NiAs-type scandium monotelluride (P6_3/mmc); optB88-vdW; volume per atom 25.9 A^3/atom
ordered GaAs0.8Sb0.2 (I-4m2); vdW-DF3-opt2; volume per atom 24.4 A^3/atom
CsKBrI (R3m), -1% uniaxial strain along [0001]; MS2; volume per atom 46.5 A^3/atom
ordered Mg0.25Zn0.75Te (P-4m2); PBEsol+U; volume per atom 29.0 A^3/atom